First-principles data

Formula	Symmetry	System	Theory	Remark	Result
gaseous NiCl2(NHMe2)	-	name: dichloro(dimethylamine)nickel	binary-encounter-Bethe (BEB) theory on Hartree-Fock orbitals with an ωB97M-V threshold	not checked against measurements; its ionization threshold is unsure	Maxwellian-averaged ionization rate coefficient at an electron temperature of 2 eV 2.8e-16 m³/s
hydroxylated monoclinic HfO2(001), with 7.6 bridging OH per nm²	-	surface Hf atom (bonded to 6 O, and to Cl of the adsorbate; 1.2 Å below the adsorbate-free surface's top heavy atom) beside the adsorbed product of the step O-H* + Si2Cl6 → O-Si(SiCl3)Cl2* + HCl (SiCl3 = trichlorosilyl), coverage 0.95 per nm²	HSE06 ΔSCF on r2SCAN+rVV10 geometries	its lab check passed, but had no case like this; the product may have lower forms; less sure for a transition metal in a compound	XPS chemical shift of Hf 4f7/2 from the substrate component 0.42 eV
am-InGaZnO4	-	O atom (bonded to 2 Ga and 1 Zn; 3.15 Å from the defect) at interstitial H (charge +1; as a hydroxyl; nearest metals Ga at 2.3 Å, In at 2.5 Å, Zn at 2.5 Å, In at 2.8 Å and In at 3.4 Å)	LAK on r2SCAN geometries	such values missed their lab check; a learned potential made the glass; includes a lasting rearrangement of the glass	¹⁷O quadrupolar coupling constant C_Q 5.56 MHz
a-InGaZnO (In:Ga:Zn = 2:1:2)	-	O atom (bonded to 2 In, 1 Ga and 1 Zn; 3.70 Å from the defect) at interstitial H (charge +1; as a hydroxyl; nearest metals Zn at 2.5 Å, In at 2.6 Å, In at 2.7 Å, Zn at 2.9 Å and In at 3.1 Å)	LAK on r2SCAN geometries	such values missed their lab check; a learned potential made the glass	¹⁷O quadrupolar coupling constant C_Q -2.24 MHz
fivefold site on the (100) surface of ScF3	-	ligand transfer F* + SiBr4 → Br* + SiFBr3, which hands Br to a top Sc atom (originally bonded to 5 F), 1.62 nm² supercell	transition-state theory on HSE06-D3(BJ)//r2SCAN+rVV10	r2SCAN+rVV10 missed its lab check on barriers	log10 of the pseudo-first-order rate constant in s⁻¹ per free site, from the gas at 1 Torr and 250 °C 4.0; log10 of the pseudo-first-order rate constant in s⁻¹ per free site, from the gas at 1 Torr and 350 °C 3.4; log10(k/s⁻¹) from the adsorbed state at 150 °C 8.6; log10(k/s⁻¹) from the adsorbed state at 250 °C 9.2; log10(k/s⁻¹) from the adsorbed state at 350 °C 9.6
an extra Cl atom in amorphous Ta50C25N25	-	in one cell, at the highest saddle of the easiest endless path, with nearby atoms Ta 2.29, Ta 2.32, C 2.40, Ta 2.41, C 2.54, C 2.59, N 2.59, C 2.62 Å away	r²SCAN	a learned potential made the glass	q_Bader(Cl) -0.69 e; est. partial vol. of Cl 29.0 Å³; Δr_max over all host atoms (found for C) 2.78 Å
a-InGaZnO (In:Ga:Zn = 2:1:1)	-	O atom (bonded to 2 In, 1 Ga and 1 Zn; 2.70 Å from the defect) at an O vacancy (charge +2; the missing O was bonded to 2 Ga and 1 Zn; nearest metals Ga at 1.8 Å, Zn at 1.9 Å, Ga at 2.7 Å, Ga at 2.7 Å and Ga at 3.4 Å)	r²SCAN	not checked against measurements; a learned potential made the glass; without the cell's charged background, about 0.2 eV higher per unit of positive charge; with the core hole its sign may differ	O 1s binding energy shift without final-state effects, relative to the O average in the defect-free film 0.67 eV; O 1s binding energy shift in the initial-state approximation, relative to the same atom without the defect 0.41 eV
Ru atom dissolved interstitially in amorphous GeO2	-	charge state 0, ground-state site in each structural model, averaged over models	r²SCAN	this method missed its lab check; a learned potential made the glass	shortest Ru–X distance (X = any atom) 1.88 Å
Ir(100) with adsorbed CHCHCC(O)CH2CH2CC	-	-	rev-vdW-DF2	this method missed its lab check	formation energy relative to CH4(g), H2O(g) and H2(g) 6.41 eV
beta-silicon nitride	P63/m	Ge-Ti pair (GeSi–TiSi), charge 0, atom: Ge with 4 N at 1.82 to 1.83 Å, part of the defect	HSE06 ΔSCF on r2SCAN geometries	such values missed their lab check	Ge 2p core-level binding energy shift relative to substitutional Ge on the Si site in charge state 0 -0.05 eV
uncoated MgO(100) substrate	-	ordered monolayer of the thiol C8H18S (R-SH → RS* + H*, R = octyl, H* on a surface anion), Γ = 4.55 molecules nm⁻², 2/cell	rev-vdW-DF2	protons moved, so the layer isn't quite the equation's product	number of gauche defects in the tails 0 per cell; average number of bonds between adsorbate and surface, Nb 1 per molecule; average length of the bonds between the molecule's sulfur and surface magnesium 2.69 Å
gas-phase dissociative ionization of the SbCl3–tetrahydrofuran complex to the THF radical cation, neutral SbCl3 and 2 electrons	-	thf: tetrahydrofuran	ωB97M-V//ωB97X-D3(BJ)	not checked against measurements	minimum energy thermochemically required for the reaction at 0 K 9.70 eV
Si vacancy near the SiO2/4H-SiC(1-100) interface	-	4H-SiC side of interface 1, depth 5.5 Å, site with 4 C neighbors	HSE06	one site in one model; this method missed its lab check	C-13 Fermi contact hyperfine constant A_iso of the most spin-polarized atom, charge state -2 68.3 MHz
lone Mn adatom on biaxially stretched graphene (1.5% tensile strain)	-	-	r2SCAN+rVV10	-	d_min(adatom–C) at the saddle point of the lowest-energy hopping path 2.29 Å; vertical distance above the clean surface's outermost atom at the saddle of the minimum-barrier hop 2.16 Å; Bader charge at the transition state of the lowest-barrier hop 0.65 e; absolute Hirshfeld spin moment of the adatom at the saddle point of the easiest hop 5.51 Bohr magnetons
hexagonal ruthenium	P63/mmc	Mn_Ru + H_i defect complex, supercell of 96 sites, pair distance 1.91 Å, 4 shared host neighbours, H with 5 neighbouring Ru	r²SCAN	-	d_min(H-Ru) 1.92 Å
tetragonal Nb4N3	I4/mmm	In_i migration	RPBE on r2SCAN geometries	not checked against measurements	Em in the (001) plane 2.65 eV; upper-bound activation energy for migration in three dimensions 3.49 eV; formation energy of the highest transition state for In migration, referenced to bulk In 10.21 eV
the transition state of the gas-phase abstraction Cu(iPr-amd) + O → Cu(CH3CH(CH3)NC(CH3)NC(CH3)CH3) + OH	-	triplet path; iPr-amd: N,N'-diisopropylacetamidinate	ωB97X-D3(BJ)	-	breaking carbon–hydrogen bond distance 1.27 Å; C-H Mayer bond order (breaking bond) 0.59; d(O–H) of the forming bond 1.32 Å; Mayer bond order of the developing oxygen–hydrogen bond 0.38
a-InGaZnO (In:Ga:Zn = 1:4:1)	-	O atom (bonded to 3 Ga; 3.56 Å from the defect) at interstitial H (charge +1; as a hydroxyl; nearest metals Ga at 2.3 Å, Zn at 2.3 Å, Ga at 2.4 Å, Ga at 2.5 Å and In at 2.8 Å)	LAK on r2SCAN geometries	such values missed their lab check; a learned potential made the glass	¹⁷O quadrupolar coupling constant C_Q 5.88 MHz
Ta(110) with 4.9 Cl per nm² on its terrace	-	etch step *TaO + *Cl → TaOCl(g) (the Ta is an adatom, and takes Cl from the terrace), 1.23 nm² cell	r2SCAN+rVV10	not checked against measurements	energy change to the adsorbed product in its lowest-energy binding mode found -0.15 eV
Ru substituting for Co at the coincidence interface of Si-terminated CoSi2(111) with Si-terminated 3C-SiC(111)	-	substituting on the most compressed Co site, one solute atom per 1.10 nm², matched at 9:13 surface cells, rotated by 13.9°, SiC strained by 1.5% and 1.5%	r²SCAN	not checked against measurements; an idealized interface, with no sites tried inside the SiC	segregation energy relative to a substitutional site in bulk CoSi2 (negative = favorable segregation) -0.30 eV
a-HfO2/a-InGaZn4O7 stack	-	O atom (bonded to 3 Zn at 1.97 to 2.08 Å and 1 Hf at 2.12 Å; 2.9 Å from the defect's centre; 0.7 Å into the amorphous InGaZn4O7 from the interface) at an O vacancy (charge +2; 2.7 Å into the amorphous InGaZn4O7 from the interface) in a stack	PBEsol ΔSCF on HSE06 geometries	atoms' shifts narrowly missed their lab check; one small model of the interface; includes a wider rearrangement of the stack	O 1s binding energy shift relative to the average inside the defect-free amorphous InGaZn4O7 0.26 eV; oxygen 1s chemical shift excluding final-state screening, referred to the average photoemission line inside the amorphous InGaZn4O7 film without the defect 0.17 eV; core-hole relaxation contribution to the O 1s chemical shift vs. the defect-free a-InGaZn4O7 interior average 0.09 eV
(100)-oriented Si0.5Ge0.5 with a 2×1 surface whose dimer atoms each carry one H	-	etch step (*Ge)(*Si)GeH2 → the surface without it + GeH2(g) (GeH2 leaving; once the site has reacted with 1 H2), at the Ge that starts bonded to H at 1.53, H at 1.54, Si at 2.39 and Ge at 2.43 Å, whose 2.39 Å bond breaks, whose 2.43 Å bond breaks, 1.22 nm² cell	r2SCAN+rVV10	this method missed its lab check on barriers; no saddle was found; one random arrangement of the alloy	ΔE‡ 4.16 eV
wurtzite gallium nitride	-	Re-for-Ga substitution (ReGa), charge +3, spin 1/2, about Cs symmetry, nucleus: Ga with 4 N at 1.91 to 2.09 Å, 3.29 Å from the atom with the most spin	r2SCAN on HSE06 geometries	-	CQ(⁶⁹Ga) 47.4 MHz; spin density integrated over the atom's Voronoi cell 0.002 electrons
tetragonal titanium trialuminide	I4/mmm	isolated [001] wire in vacuum, 0.43 nm in diameter,, D022, Al6Ti2 per repeat unit, i.e. 8 atoms	RPBE on rescaled r2SCAN geometries	partly reconstructed from the ideal cut	maximum atomic magnetic moment 1.47 Bohr magnetons; minimum local magnetic moment (negative if antiparallel to the largest) -0.03 Bohr magnetons; net magnetic moment per 8-atom cell (sum of atomic moments) 2.94 Bohr magnetons
the reaction Rh(CH2CHCH2)(CO)2* → Rh(CH2CHCH2)(CO)* + CO* on Si-terminated MnP-type RhSi(011) (axes b < a < c) precovered with 7.6 I per nm²	-	1.58 nm² cell	harmonic transition-state theory on rev-vdW-DF2	this method missed its lab check on clean surfaces' barriers; an adsorbed state may be short-lived; may be too fast, as any rise to the separated fragments isn't counted	log10 of the forward rate constant in s⁻¹ at 200 °C 1.8; log10 of the forward rate constant in s⁻¹ at 300 °C 3.9; log10 of the forward rate constant in s⁻¹ at 400 °C 5.3
am-Ga2O3	-	O atom (bonded to 3 Ga; to 4 Ga without the defect; 1.72 Å from the defect) at an O vacancy holding one H (charge +1; as H on metal; the missing O was bonded to 3 Ga; nearest metals Ga at 1.8 Å, Ga at 2.1 Å, Ga at 2.4 Å, Ga at 3.2 Å and Ga at 3.5 Å)	HSE06 on r2SCAN geometries	such values missed their lab check; a learned potential made the glass	¹⁷O quadrupolar coupling constant C_Q 5.66 MHz
hydroxylated bixbyite In2O3(111), with 3.4 bridging OH per nm²	-	C atom (in CHO2; bonded to H and 2 O) of the adsorbed product of the step OH* + HCOOH → O2CH* + H2O, coverage 0.56 per nm²	r2SCAN on r2SCAN+rVV10 geometries	the product may have lower forms	C Bader charge (ground state) 1.68 e
HfCp2 adsorbed on Hf/N-terminated HfN(100)	-	-	r2SCAN+rVV10//rev-vdW-DF2	the same calculation in rev-vdW-DF2 missed its lab check	reaction energy of formation from solid hafnium, gaseous CH4 and gaseous H2 9.94 eV
3C-silicon carbide	F-43m	Au-for-Si substitution (AuSi), 3C polytype, charge +2, spin 1/2, about C3v symmetry, nucleus: Si with 4 C at 1.87 to 1.88 Å, 1.88 Å from the atom with the most spin, mean of 3 alike	r2SCAN on HSE06 geometries	the isotropic part lacks core polarization	isotropic HFCC of ²⁹Si 19.2 MHz; anisotropic ²⁹Si hyperfine constant b (A∥ = a + 2b) 0.34 MHz
amorphous In-Ga oxide (In:Ga = 2:1)	-	O atom (bonded to 3 Ga; 2.42 Å from the defect) at interstitial H (charge +1; as a hydroxyl; nearest metals Ga at 2.4 Å, In at 2.6 Å, Ga at 2.7 Å, In at 2.7 Å and Ga at 2.8 Å)	HSE06 on r2SCAN geometries	such values missed their lab check; a learned potential made the glass	¹⁷O quadrupolar coupling constant C_Q 5.53 MHz
cubic lanthana	-	In-for-La substitution (InLa), Wyckoff 8a site, 6-fold coordinated by O, mean neighbour distance 2.45 Å	r²SCAN	-	unpaired-electron count n_unp at a net charge of +2 0.0; unpaired-electron count n_unp at a net charge of +1 1; unpaired-electron count n_unp at a net charge of 0 0.0; unpaired-electron count n_unp at a net charge of -2 0.0
Mo((CH3)3CN)2(N(CH3)2)2* → Mo((CH3)3CN)2(N(CH3)2)* + N(CH3)2* on Mo(321) with 5.4 CO/nm² preadsorbed	-	supercell area of 1.67 nm²	harmonic transition-state theory on optB88-vdW//rev-vdW-DF2	the same calculation in rev-vdW-DF2 missed its lab check on clean surfaces' barriers; the barrier may be far too high, as the path may not begin at the reactant's lowest pose; may be too fast, as any rise to the separated fragments isn't counted	log10 of the forward rate constant in s⁻¹ at 200 °C 4.9; log10 of the forward rate constant in s⁻¹ at 300 °C 6.0; log10 of the forward rate constant in s⁻¹ at 400 °C 6.8; log10 of the reactive sticking probability at 300 °C, assuming no blocking by the layer 0.0